Calculated properties

interstitial H in amorphous InGaZnO4 of low density (5.24 g/cm³), 168-atom sample no. 5, Fermi level at the conduction band minimum, against ½H2 by r2SCAN meta-GGA (remark: a learned potential made the glass; the activation energy is too high, to judge by measurements) => E_f + Em (lowest formation energy, long-range migration barrier), q = +1 0.11 eV